Simulation summary

TaSnSe2S2 (Pm), sheet, 1 layer | optB88-vdW (remark: doubtful) | vacuum work function: 5.46 eV
ScTaB₄ (Pmmm), Cᵢ⁰ center, 24 atoms per supercell, pure elements as reference | DFT (PBEsol) | formation energy E_f: 5.71 eV
GaAlSb₂ (Cm), (010) facet, d_slab = 8.4 Å | DFT (r2SCAN) (remark: doubtful) | electronic DOS in a window of about ±0.2 eV centered on the Fermi energy: 0.382 states/eV per atom
cubic SrF₂ (Fm3̄m), (111) facet, d_slab = 6.6 Å | HSE06@PBE | ionization potential: 9.47 eV; vs experiment: SrF2 (Fm-3m): ionisation energy 10.96 eV (printed as work function, counted from valence band top)
Hf₃S₄Se₂ (C2/m) | HSE06@PBE | calculated minimum direct band gap: 1.700 eV
KTiPBr (R3m) | DFT (PBEsol) | lattice constant a: 3.779 angstrom | c-axis length: 22.71 angstrom | density: 3.510 g/cm3 | average distance from each atom to its closest neighbor: 2.708 angstrom | shortest nearest-neighbor distance: 2.431 angstrom
Al₆P₄AsSb (Cm), Se_P center (site 2 of 4), 1 of 12 replaced | DFT (PBEsol) | substitution energy: 0.57 eV
Mn₂CrO₄ (C2/c), Cl_O center (next to 2 Cr and 2 Mn), 1 of 16 replaced | DFT (r2SCAN) | total magnetization of the cell: 8.999 μ_B | maximum local spin moment: 4.447 μ_B
θ-Al₂O₃, (100) facet, d_slab = 5.8 Å | DFT (PBE) | ionization potential: 6.97 eV
hcp Al, (101̄0) facet, d_slab = 14.8 Å | PW91 (remark: doubtful: it includes the strain energy of another functional's geometry) | specific surface energy: 0.80 J/m2; vs experiment: Al (Fm-3m): mean surface energy 1.08 J/m² (at the melting point)
TiTaAl₂ (Pmmm), (110) facet, d_slab = 6.9 Å | DFT (PBE) | vacuum work function: 4.53 eV
CsK3Ag4O4 (Imm2) | hybrid DFT (HSE06) (remark: doubtful: it includes the strain energy of another functional's geometry) | ΔH_mix relative to CsAgO (I4/mmm) and KAgO (I4/mmm): 18.12 meV atom⁻¹
NiCu3 (C2/m), (010) surface, 7.5 Å film | DFT (PBEsol) (remark: doubtful) | electronic DOS in a window of about ±0.2 eV centered on the Fermi energy: 0.459 states/eV per atom
NaNO2 (Imm2), neutral Na vacancy, 32-atom cell, from the pure elements | DFT (PBE) | formation energy E_f: 3.92 eV
WMoS₂Te₂ (Cm), sheet, layer count 3 | PET-OMAD-S+D3(BJ) (machine-learned potential) | energy of cleavage: 1.17 J/m2
Nb₃VC₂ (P3m1) | DFT (PBE) | lattice constant a: 3.092 angstrom | c-axis length: 9.717 angstrom
β-GaSe (P6₃/mmc), sheet, 1 layer thick | PBE+D3(BJ) | average distance from each atom to its closest neighbor: 2.461 angstrom | geometric thickness (center to center of the outermost atoms): 4.817 angstrom | lattice constant a: 3.767 angstrom
GeSb2SeTe3, sheet | DFT (r2SCAN) (remark: doubtful) | ionization potential: 4.44 eV
Ag9InSnSb (P4mm) | DFT (LDA) | electronic DOS in a window of about ±0.4 eV centered on the Fermi energy: 0.322 states/eV per atom
Cs₂ReCl₆ (Fm3̄m), Ga_Re center, 1 of 4 replaced | PET-OMat-S (machine-learned potential) | substitution energy: -1.45 eV
Ca3BN3 (P4/mmm), (110) surface, 7.6 Å film | optB88-vdW | calculated bandgap energy: 0.99 eV
TiNbO4 (P-421m), (100) surface, 7.0 Å film | DFT (PBE) | specific surface energy: 0.67 J/m2
elpasolite Cs₂NaYF₆, Naᵢ⁰ center, periodic cell with 30 atoms | DFT (PBE) | largest displacement of a host atom: 0.714 angstrom
trirutile MgSb₂O₆, (100) facet, d_slab = 7.1 Å | DFT (r2SCAN) | specific surface energy: 1.51 J/m2